compound  symmetry  case  functional  remark  surface formation energy [J/m2]
(11-20)-oriented FeNi surface  P-6m2, #187  8.6 Å thick film  PBE  doubtful: it includes the strain energy of another functional's geometry  2.53
(100)-oriented Ti4CN surface  I-4m2, #119  6.2 Å thick film  LDA  -  2.26
(100)-oriented NbTaAsP surface  Imm2, #44  6.7 Å thick film  PET-MAD-S 1.6 (machine-learned potential)  -  2.51
(11-20)-oriented NiCoSi4 surface  R-3m, #166  3.8 Å thick film  LDA  doubtful: it includes the strain energy of another functional's geometry  1.89
GeSiC  P3m1  (11-20) surface, 9.9 Å film  PBE  doubtful: it includes the strain energy of another functional's geometry  0.80
(010)-oriented SnPb4S3Te2 surface  I4mm, #107  12.5 Å thick film  r2SCAN  -  0.07
In2NAs  Pmn21  (100) surface, 7.8 Å film  PET-OMat-S+D3(BJ) (machine-learned potential)  -  0.59
(11-20)-oriented AlCaAs surface  P3m1, #156  4.0 Å thick film  PET-MAD-S 1.6 (machine-learned potential)  -  0.83
NbW2MoSi8  Cmmm  (010) surface, 4.0 Å film  r2SCAN  doubtful: it includes the strain energy of another functional's geometry  2.42
(100)-oriented ZnPdSc surface  Cmcm, #63  8.5 Å thick film  r2SCAN  -  1.55
alpha-MoSi2  I4/mmm  (100) surface, 8.0 Å film  AM05  doubtful: it includes the strain energy of another functional's geometry  2.97
(001)-oriented rocksalt LaSe surface  Fm-3m, #225  12.2 Å thick film  PBEsol  doubtful: it includes the strain energy of another functional's geometry  0.61
(11-20)-oriented ZnMgTe2 surface  P3m1, #156  11.2 Å thick film  PBE  -  0.23
Ni3Sn  Pmmn  (100) surface, 4.2 Å film  PBEsol  -  1.63
(100)-oriented Pd2LaGe2 surface  I4/mmm, #139  4.3 Å thick film  PBE  doubtful: it includes the strain energy of another functional's geometry  1.17
(111)-oriented Cu2O surface  Pn-3m, #224  9.9 Å thick film  SevenNet-l3i5+D3(BJ) (machine-learned potential)  -  1.19